Crystal & Space group & Case & Method & Remark & Result \\
\hline
Co4PtPd2Ni3 & P4mm & at 5 GPa & r²SCAN & - & calculated band gap 0.0 eV \\
Sc2HfNiCu2Al3 & Amm2 & +3.6% biaxial strain in the (001) plane, other dimensions held & MS-PBEl & - & near-Fermi-level density of states (DOS, window half-width ≈ 0.2 eV) 0.626 states/eV per atom \\
KAuS2O8 & P-1 & - & GGA-PBEsol & doubtful & directional harmonic mean hole mass ⟨1/mh*⟩⁻¹ 2.800 m_0 \\
B6As & R-3m & +0.75% shear strain between [0001] and [11-20] & MS2 & - & directional harmonic mean hole mass ⟨1/mh*⟩⁻¹ 0.578 m_0; E(ε) − E(0) 0.304 meV/atom; τ 1.408 GPa \\